First-principles data

Crystal & Space group & Case & Theory & Remark & Result \\
\hline
gas-phase reaction SiMe(OMe)3 + HF → SiMeF(OMe)2 + MeOH & - & - & transition-state theory on ωB97M(2)//PBE0-D3(BJ) & not checked against measurements; the barrier from the reactants' complex may be much higher & log10 k$_{eff}$ (s⁻¹) per molecule at 100 Pa co-reactant pressure and 200 °C -4.4; log10 k$_{eff}$ (s⁻¹) per molecule at 100 Pa co-reactant pressure and 300 °C -3.3; log10 k$_{eff}$ (s⁻¹) per molecule at 100 Pa co-reactant pressure and 400 °C -2.5 \\
cubic Y$_2$O$_3$ & - & N$_{\mathrm{O}}$, charge 0, spin 1/2, about C1 symmetry, nucleus: Y with 5 O at 2.24 to 2.35 Å and 1 N at 2.32 Å, 2.32 Å from the atom with the most spin & r²SCAN on HSE06 geometries & - & Voronoi atomic spin population ρ -0.005 electrons \\
LuPdGa2 & Cmcm & r2SCAN structure, axes a < c < b & LAK & - & average carrier speed at the Fermi level 7.16 ×10⁵ m/s \\
isolated He⁰–Sb⁰ atom pair & - & lowest electronic state found, relative to the separate atoms & scalar-relativistic CCSD(T) & not checked against measurements & interaction energy at a separation of 2.4 Å 0.479 eV; interaction energy at a separation of 2.6 Å 0.267 eV; interaction energy at a separation of 2.8 Å 0.145 eV; interaction energy at a separation of 3 Å 0.076 eV; interaction energy at a separation of 3.25 Å 0.032 eV \\
NbAl$_3$ & I4/mmm & Ni$_{\mathrm{Al}}$, the 2b Al site, D022 structure & RPBE & not checked against measurements; it's magnetic in only some functionals & relative formation energy of Ni (most stable site = 0) under extreme Al-rich conditions, at which a native defect forms at no energy cost 2.13 eV; relative formation energy of Ni (most stable site = 0) under extreme Nb-rich conditions, at which a native defect forms at no energy cost 0.57 eV; E$_f$ − E$_f$,min for Ni sites at mid-range chemical potentials 0.57 eV \\
Si-terminated (021) surface of C49-TiSi$_2$ containing one C-on-Ti point defect at a depth of 1.0 Å & - & axes a < c < b, C relaxes off the site & BEEF-vdW on rescaled rev-vdW-DF2 geometries & the same calculation in rev-vdW-DF2 missed its lab check on pure metals; the real surface would probably be partly covered by its own adatoms; metastable, as a structure with a displaced host atom lies lower & ΔE for host + CH$_4$(g) → host with C in place of one Ti + 2 H$_2$(g) + Ti(s) 4.68 eV; segregation energy relative to the equivalent site 4.5 Å below the surface (negative if this site is favored) -1.00 eV \\
gas-phase dissociative ionization e⁻ + BBr3(PMe3) → BBr3⁺ + PMe3 + 2 e⁻ & - & - & r²SCAN-D4//ωB97X-D3(BJ) & not checked against measurements & thermochemical threshold at 0 K 11.68 eV \\
amorphous In-Ga-Zn oxide (In:Ga:Zn = 2:1:1) & - & O atom (neighbours Ga at 1.87 Å (which has 5 O), Ga at 1.89 Å (4 O), In at 2.12 Å (5 O)), defect-free, quenched sample 2 & LAK ΔSCF on r²SCAN geometries & not checked against measurements; a learned potential made the glass & ΔBE(O 1s) relative to the O mean in the defect-free film 0.26 eV \\